DFT results

r²SCAN predicts that a Nb substitutional on Al in GaAl$_3$P$_4$ [P-43m, cubic] (ordered alloy) has a shortest Nb–P separation, defect charge +1 of 2.44 Å, an off-center displacement of Nb (charge state +1) of 0.01 Å, a shortest Nb–P separation, defect charge 0 of 2.47 Å and an off-center displacement of Nb (charge state 0) of 0.01 Å.